First-principles data

Si(110) slab with H atoms on the remaining surface sites, gain peak (mostly the Ge-H stretch of GeH bonded to two Ge and two Si) in the infrared difference spectrum (after less before, reacting groups only, field normal to the surface, 20 cm-1 line width) of the step GeH3* → GeH* + H2(g) (at two bonded surface atoms (Ge-GeH3 and Ge-H)), 1.3 nm² per periodic cell | r2SCAN+rVV10 (remark: the product may have lower forms) | harmonic vibrational wavenumber ν̃ 2035 cm⁻¹
low quartz (SiO₂), interstitial hydrogen adjacent to carbon at the silicon position, charge +1, C1 symmetry, local vibrational mode: the highest of 6, mainly a stretch of O-H | DFT (r2SCAN) | ω_harm 3687 cm⁻¹ | ω_harm (defect H → D) 2684 cm⁻¹ | ω_harm (¹⁶O→¹⁸O, one O at 0.97 Å from defect H) 3675 cm⁻¹